Simulation summary

crystal, symmetry, system, functional, remark, result
ordered Sr0.25Ca0.75S, No. 65, mobile electrons, HSE06+SOC, -, 300 K Seebeck coefficient when doped to 1e+18 carriers per cubic centimeter -495 μV K⁻¹; 300 K Seebeck coefficient when doped to 1e+19 carriers per cubic centimeter -300 μV K⁻¹; 300 K Seebeck coefficient when doped to 1e+20 carriers per cubic centimeter -126 μV K⁻¹; 300 K Seebeck coefficient when doped to 1e+21 carriers per cubic centimeter -31 μV K⁻¹
AgBi3O2(PO4)2, No. 1, hole-type charge carriers, HSE06+SOC, -, 300 K Seebeck coefficient when doped to 1e+18 carriers per cubic centimeter 659 μV K⁻¹; 300 K Seebeck coefficient when doped to 1e+19 carriers per cubic centimeter 461 μV K⁻¹; 300 K Seebeck coefficient when doped to 1e+20 carriers per cubic centimeter 268 μV K⁻¹; 300 K Seebeck coefficient when doped to 1e+21 carriers per cubic centimeter 98 μV K⁻¹
BaTl2, P63/mmc, electrons, HSE06+SOC, -, 300 K Seebeck coefficient when doped to 1e+18 carriers per cubic centimeter -12 μV K⁻¹; 300 K Seebeck coefficient when doped to 1e+19 carriers per cubic centimeter -13 μV K⁻¹; 300 K Seebeck coefficient when doped to 1e+20 carriers per cubic centimeter -27 μV K⁻¹; 300 K Seebeck coefficient when doped to 1e+21 carriers per cubic centimeter -48 μV K⁻¹
rhombohedral Sb2Te3, No. 166, mobile electrons, HSE06+SOC, -, 300 K Seebeck coefficient when doped to 1e+18 carriers per cubic centimeter -181 μV K⁻¹; 300 K Seebeck coefficient when doped to 1e+19 carriers per cubic centimeter -104 μV K⁻¹; 300 K Seebeck coefficient when doped to 1e+20 carriers per cubic centimeter -54 μV K⁻¹
BiMg2ScO6, R3, holes, HSE06+SOC, -, 300 K Seebeck coefficient when doped to 1e+18 carriers per cubic centimeter 787 μV K⁻¹; 300 K Seebeck coefficient when doped to 1e+19 carriers per cubic centimeter 589 μV K⁻¹; 300 K Seebeck coefficient when doped to 1e+20 carriers per cubic centimeter 392 μV K⁻¹; 300 K Seebeck coefficient when doped to 1e+21 carriers per cubic centimeter 203 μV K⁻¹
Li2BaSi, No. 59, mobile electrons, r²SCAN+SOC, "The undoped crystal's own electrons and holes change the coefficient by 10 μV/K or more up to 10²⁰ per cm³ at 300 K, up to 10²⁰ at 600 K and up to 10²⁰ at 900 K, and the second set's often at heavier doping and lower temperature too. Those values, of which some even have their sign reversed, hang on the overlap, and on giving electrons and holes the same relaxation time. r2SCAN can close a real gap. HSE06 gives these bands no gap", 300 K Seebeck coefficient when doped to 1e+18 carriers per cubic centimeter 13 μV K⁻¹; 300 K Seebeck coefficient when doped to 1e+19 carriers per cubic centimeter 12 μV K⁻¹; 300 K Seebeck coefficient when doped to 1e+20 carriers per cubic centimeter -1 μV K⁻¹; 300 K Seebeck coefficient when doped to 1e+21 carriers per cubic centimeter -21 μV K⁻¹
high-temperature Ba3Y(BO3)3, -, hole-type charge carriers, r²SCAN+SOC, "The holes are so heavy that they may hop rather than move in bands, which the calculation assumes", 300 K Seebeck coefficient when doped to 1e+18 carriers per cubic centimeter 766 μV K⁻¹; 300 K Seebeck coefficient when doped to 1e+19 carriers per cubic centimeter 568 μV K⁻¹; 300 K Seebeck coefficient when doped to 1e+20 carriers per cubic centimeter 370 μV K⁻¹; 300 K Seebeck coefficient when doped to 1e+21 carriers per cubic centimeter 169 μV K⁻¹
RbTlO2, R-3m, holes, r²SCAN+SOC, "The undoped crystal's own electrons and holes change the coefficient by 10 μV/K or more up to 10¹⁸ per cm³ at 900 K, and the second set's often at heavier doping and lower temperature too. Those values hang on the gap, and on giving electrons and holes the same relaxation time. r2SCAN usually makes a gap too narrow. HSE06 gives these bands a gap of 2.02 eV", 300 K Seebeck coefficient when doped to 1e+18 carriers per cubic centimeter 756 μV K⁻¹; 300 K Seebeck coefficient when doped to 1e+19 carriers per cubic centimeter 558 μV K⁻¹; 300 K Seebeck coefficient when doped to 1e+20 carriers per cubic centimeter 364 μV K⁻¹; 300 K Seebeck coefficient when doped to 1e+21 carriers per cubic centimeter 189 μV K⁻¹